Calculated properties

formula & symmetry & functional & result & experimental value \\
\hline
SrBiO2I & P21/m, #11 & r2SCAN+rVV10 & theoretical density 6.14 g/cm^3; E_compound − E_competing phases 40 meV atom⁻¹; cohesion energy 4.35 eV atom⁻¹ & - \\
LiScSe2 & Cmmm, #65 & r2SCAN+rVV10 & calculated minimum direct energy gap 1.41 eV & - \\
dicobalt carbide (Co2C) & Pnnm, #58 & r2SCAN & highest magnetic moment on any atom 0.69 μB; saturation magnetic polarisation Js 0.00 T; magnitude of the spin polarization at the Fermi level 0.0 %; energy of the lowest non-ferromagnetic order relative to the ferromagnetic state -19 meV per magnetic atom & - \\
NaFe2AsN & Cmcm, #63 & r2SCAN & theoretical density 5.10 g/cm^3; E_compound − E_competing phases 71 meV atom⁻¹; cohesion energy 3.84 eV atom⁻¹; density of states at the Fermi energy 0.26 per eV per atom & - \\
Ba2TiVO6 & I4mm & r2SCAN & net spin moment 0.00 μB/atom & - \\
Li3BeH5 & P-43m & r2SCAN & net spin moment 0.00 μB/atom & - \\
ScNi4B & P6/mmm & r2SCAN & theoretical density 7.03 g/cm^3; E_compound − E_competing phases 12 meV atom⁻¹; cohesion energy 5.25 eV atom⁻¹; density of states at the Fermi energy 0.41 per eV per atom & - \\
Ba3Y2Mn4O11 & I4/mmm & r2SCAN & highest magnetic moment on any atom 3.57 μB; saturation magnetic polarisation Js 0.00 T; magnitude of the spin polarization at the Fermi level 0.0 %; energy of the lowest non-ferromagnetic order relative to the ferromagnetic state -100 meV per magnetic atom & - \\
TlAlTe2 & I4/mcm, #140 & HSE06 & calculated minimum direct energy gap 1.09 eV; theoretical density 6.35 g/cm^3; E_compound − E_competing phases -90 meV atom⁻¹ & - \\
Ti2SbTe2 & R-3m, #166 & r2SCAN+rVV10 & V/N 25.2 Å³ per atom & - \\
antimony selenobromide (SbSeBr) & Pnma, #62 & r2SCAN+rVV10 & compression modulus 22 GPa & - \\
EuZrS3 & Pnma, #62 & r2SCAN & highest magnetic moment on any atom 6.72 μB; saturation magnetic polarisation Js 0.00 T; energy of the lowest non-ferromagnetic order relative to the ferromagnetic state -6 meV per magnetic atom & - \\
rock-salt cesium chloride & - & PBE & net spin moment 0.00 μB/atom & - \\
Ra2CaBr6 & P21/c & r2SCAN+rVV10 & V/N 35.4 Å³ per atom & - \\
Sc2OsIr & P4/mmm, #123 & r2SCAN & V/N 16.5 Å³ per atom & - \\
SrPdZn & Pnma, #62 & PBE & net spin moment 0.00 μB/atom & - \\
Chevrel-phase LaMo6Se8 & - & r2SCAN & calculated bandgap energy 0.00 eV & band gap 0 eV (Chevrel phase, a metal, no gap) \\
Cr3O4(OH)2 & C2/m & r2SCAN & net spin moment 0.73 μB/atom & - \\
ZrCrGe & P4/nmm, #129 & r2SCAN & heat of formation -0.62 eV atom⁻¹ & - \\
CsPt2Se3 & R-3m, #166 & r2SCAN+rVV10 & V/N 27.9 Å³ per atom & - \\
LiHo(CN2)2 & C2/m, #12 & r2SCAN+rVV10 & compression modulus 75 GPa & - \\
Cr3WO6 & R3, #146 & r2SCAN+U & highest magnetic moment on any atom 2.50 μB; saturation magnetic polarisation Js 0.00 T; energy of the lowest non-ferromagnetic order relative to the ferromagnetic state -110 meV per magnetic atom & - \\
LaIrAl2Si & I4mm, #107 & r2SCAN & V/N 19.4 Å³ per atom & - \\
cubic perovskite KNiF3 & Pm-3m & PBE & highest magnetic moment on any atom 1.56 μB; saturation magnetic polarisation Js 0.00 T; energy of the lowest non-ferromagnetic order relative to the ferromagnetic state -187.4 meV per magnetic atom & ordered moment 1.9 μB (perovskite, for Ni, neutron diffraction) \\